Calculated properties

Q: What does PBEsol give for Li2Ga2TaVS8 (C2/m)?
A: The mean density of states in a window of roughly ±0.4 eV centred on E<sub>F</sub> is 0.296 states/eV per atom, the spin polarisation in the vicinity of the Fermi level is 63.45 % and the highest spin magnetic moment among all atomic sites is 1.472 μB.

Task: estimate the r2SCAN+rVV10 result for the point defect Al<sub>Si</sub> in ThRh<sub>2</sub>Si<sub>2</sub> (I4/mmm) (site fraction 1/10).
Answer: mean density of states in a window of roughly ±0.4 eV centred on E<sub>F</sub> 0.494 states/eV per atom

Task: estimate the AM05 result for O substituting for N (site 6 of 6) in Hf2TiNb3N6 (P3m1) (4.17% O).
Answer: mean density of states in a window of roughly ±0.4 eV centred on E<sub>F</sub> 0.326 states/eV per atom

Q: What does optB88-vdW give for TaNbC<sub>2</sub> (P-6m2)?
A: The mean density of states in a window of roughly ±0.4 eV centred on E<sub>F</sub> is 0.416 states/eV per atom.

Task: estimate the PBEsol result for TiNb<sub>2</sub>N<sub>3</sub> (Cmcm).
Answer: mean density of states in a window of roughly ±0.4 eV centred on E<sub>F</sub> 0.371 states/eV per atom

Q: What does PBE+D3(BJ) give for Nb2SnWS4Se4 (Pmm2)?
A: The mean density of states in a window of roughly ±0.4 eV centred on E<sub>F</sub> is 0.452 states/eV per atom.

Q: What does PBE give for NaLiBa<sub>5</sub>CaN<sub>2</sub> (Amm2)?
A: The mean density of states in a window of roughly ±0.4 eV centred on E<sub>F</sub> is 0.753 states/eV per atom.

Task: estimate the GFN1-xTB (tight binding) result for Si<sub>2</sub>GeC (P-4m2).
Answer: mean density of states in a window of roughly ±0.4 eV centred on E<sub>F</sub> 0.109 states/eV per atom

Task: estimate the LDA result for Sb substituting for Ge in GeSi7 (R3) (1 in 4).
Answer: mean density of states in a window of roughly ±0.4 eV centred on E<sub>F</sub> 0.193 states/eV per atom

Q: What does WC give for Ta<sub>2</sub>Mo<sub>2</sub>CN<sub>3</sub> (P3m1)?
A: The mean density of states in a window of roughly ±0.4 eV centred on E<sub>F</sub> is 0.376 states/eV per atom.

Task: estimate the LDA result for the neutral point defect H<sub>i</sub> in Ag<sub>5</sub>Pb<sub>2</sub>O<sub>6</sub> (P-31m) (periodic cell with 26 atoms).
Answer: mean density of states in a window of roughly ±0.4 eV centred on E<sub>F</sub> 0.156 states/eV per atom

Task: estimate the r²SCAN result for the point defect Se<sub>P</sub> (site 2 of 2) in TiP-type hafnium phosphide (site fraction 1/16).
Answer: mean density of states in a window of roughly ±0.4 eV centred on E<sub>F</sub> 0.301 states/eV per atom

Task: estimate the LDA result for the point defect N<sub>Ge</sub> in Si<sub>4</sub>GeC<sub>3</sub> (P-43m) (site fraction 1/4).
Answer: mean density of states in a window of roughly ±0.4 eV centred on E<sub>F</sub> 0.048 states/eV per atom

Q: What does r²SCAN give for a neutral Ge interstitial in Pt2GeSi (Pmc21) (32-atom cell)?
A: The mean density of states in a window of roughly ±0.4 eV centred on E<sub>F</sub> is 0.263 states/eV per atom.

Q: What does PBEsol give for the point defect Hg<sub>Au</sub> in Mg<sub>3</sub>Au (P6<sub>3</sub>/mmc) (site fraction 1/8)?
A: The mean density of states in a window of roughly ±0.4 eV centred on E<sub>F</sub> is 0.287 states/eV per atom.

Task: estimate the PW91 result for a neutral Ga vacancy in Ti2GaAl (Pmmm) (32-atom cell).
Answer: mean density of states in a window of roughly ±0.4 eV centred on E<sub>F</sub> 0.869 states/eV per atom

Q: What does r²SCAN give for the point defect Cl<sub>N</sub> (site 4 of 7) in Hf<sub>7</sub>ZrCN<sub>7</sub> (P1) (site fraction 1/14)?
A: The mean density of states in a window of roughly ±0.4 eV centred on E<sub>F</sub> is 0.240 states/eV per atom.

Q: What does PBEsol give for Ge<sub>2</sub>Sn<sub>3</sub>Si<sub>3</sub> (R3m)?
A: The mean density of states in a window of roughly ±0.4 eV centred on E<sub>F</sub> is 0.081 states/eV per atom, the isotropic shear modulus μ (Hill approximation) is 36.98 GPa, the E<sub>VRH</sub> is 92.53 GPa, the elastic tensor component C<sub>11</sub> is 113.6 GPa, the elastic tensor component C<sub>12</sub> is 40.55 GPa and the elastic tensor component C<sub>13</sub> is 30.14 GPa.

Q: What does PBEsol give for Si substituting for As (site 5 of 5) in Ba7Ga4As9 (Pmmn) (1 in 18) (remark: doubtful)?
A: The mean density of states in a window of roughly ±0.4 eV centred on E<sub>F</sub> is 0.166 states/eV per atom.

Task: estimate the LDA result for Cd substituting for Al (site 3 of 3) in TiTaAl6 (Cmmm) (under +1.5% of biaxial strain in the (001) plane ({110} on the underlying tetragonal axes), 1 in 24).
Answer: mean density of states in a window of roughly ±0.4 eV centred on E<sub>F</sub> 0.345 states/eV per atom

Task: estimate the r²SCAN result for LaZn<sub>3</sub>O<sub>4</sub> (P-43m).
Answer: mean density of states in a window of roughly ±0.4 eV centred on E<sub>F</sub> 0.133 states/eV per atom and ΔE<sub>mix</sub> vs. F-43m ZnO and F-43m LaO 20.84 meV per atom

Task: estimate the PBE result for the point defect O<sub>B</sub> in dinickel boride (I4/mcm) (site fraction 1/8).
Answer: mean density of states in a window of roughly ±0.4 eV centred on E<sub>F</sub> 0.668 states/eV per atom

Q: What does PBEsol give for the point defect Al<sub>Si</sub> in PbSiGe<sub>2</sub> (R3m) (site fraction 1/7)?
A: The mean density of states in a window of roughly ±0.4 eV centred on E<sub>F</sub> is 0.161 states/eV per atom.

Q: What does PBE give for FePbGeTaO6 (F-43m)?
A: The mean density of states in a window of roughly ±0.4 eV centred on E<sub>F</sub> is 0.478 states/eV per atom, the spin polarisation in the vicinity of the Fermi level is -31.94 % and the highest spin magnetic moment among all atomic sites is 2.216 μB.

Q: What does r²SCAN give for the neutral point defect V<sub>Sc</sub> in NaCl-type scandium monocarbide (periodic cell with 54 atoms)?
A: The mean density of states in a window of roughly ±0.4 eV centred on E<sub>F</sub> is 0.680 states/eV per atom.

Q: What does r²SCAN give for MoAl2 (P4/mmm)?
A: The mean density of states in a window of roughly ±0.4 eV centred on E<sub>F</sub> is 0.402 states/eV per atom.

Task: estimate the r²SCAN result for an ultrathin sheet of niobium disulfide.
Answer: mean density of states in a window of roughly ±0.4 eV centred on E<sub>F</sub> 0.521 states/eV per atom

Task: estimate the GFN1-xTB (tight binding) result for NbWSe4 (P-3m1) (remark: doubtful: it relaxed to a cell whose proportions differ from the given one's by over 8%).
Answer: mean density of states in a window of roughly ±0.4 eV centred on E<sub>F</sub> 0.580 states/eV per atom

Q: What does PBEsol give for a neutral Te vacancy (next to 3 Ge and 3 Te) in GeSb2Te4 (R-3m) (28-atom cell)?
A: The mean density of states in a window of roughly ±0.4 eV centred on E<sub>F</sub> is 0.525 states/eV per atom.

Q: What does PBEsol give for NbMo<sub>3</sub>C<sub>2</sub>N<sub>2</sub> (P3m1)?
A: The mean density of states in a window of roughly ±0.4 eV centred on E<sub>F</sub> is 0.288 states/eV per atom.

Q: What does PBE give for Ti<sub>2</sub>NbMoSi<sub>8</sub> (C222)?
A: The mean density of states in a window of roughly ±0.4 eV centred on E<sub>F</sub> is 0.348 states/eV per atom and the ΔE<sub>mix</sub> vs. F222 TiMoSi<sub>4</sub> and F222 TiNbSi<sub>4</sub> is 3.040 meV per atom.

Q: What does vdW-DF-cx give for the point defect Hf<sub>Ti</sub> in Heusler TiRu<sub>2</sub>Al (site fraction 1/8) (remark: doubtful)?
A: The mean density of states in a window of roughly ±0.4 eV centred on E<sub>F</sub> is 0.729 states/eV per atom.